InScO₃ (R32) / SevenNet-0 (machine-learned potential) / lowest optical phonon frequency at Γ (imaginary shown as negative) 146.7 cm⁻¹
CuPt-ordered GaAlAs₂ (R3m), +1.2% uniaxial strain along [0001] / PET-OMAD-S (machine-learned potential) / lowest optical phonon frequency at Γ (imaginary shown as negative) 62.30 cm⁻¹